Simulation summary

formula & method & remark & adatom–Al bond length (shortest) at the most stable site [Å] & Δz from the clean surface's topmost atom, at the most stable binding site [Å] & adatom spin moment magnitude (Hirshfeld) at the preferred adsorption site [μB] \\
\hline
single adatom of Mo on Al(111) with one quarter of its top-layer sites taken by Ag & r2SCAN+rVV10 & the adatom is metastable, as it's lower once it enters or rearranges the surface; functionals disagree on its spin; the added element's arrangement is assumed & 2.56 & 1.85 & 3.23 \\